TASK predicts that monoclinic LaFCl2 (space group C2/c, no. 15) has a calculated band gap of 5.79 eV.
HSE06+D3 predicts that monoclinic SO2 (space group P2_1, no. 4) (at 1.5 GPa) has a lowest optical phonon at the zone centre (negative if imaginary) of 66.31 cm⁻¹.
evGW@r2SCAN predicts that orthorhombic In3AlAs2Sb2 (space group Pmm2, no. 25) has a calculated smallest direct gap of 0.565 eV.
MS0 predicts that tetragonal La4Pd2Zn2BC (space group I4/mmm, no. 139) (-1.2% [100] uniaxial strain) has a density of states within about 0.2 eV of the Fermi level of 0.566 states/eV per atom.